Calculated properties

compound; case; theory; remark; lowest segregation energy E_seg,min with respect to the most stable solute site in bulk Al (negative if bound) [eV]
fcc Al Σ3(111)[11̄0] symmetric tilt GB (coherent twin) with Ni solute; boundary loaded with 1.21 solute atoms per nm²; DFT (PBEsol); "the same calculation in r2SCAN missed its lab check; the solute's site lies off the boundary plane"; -0.01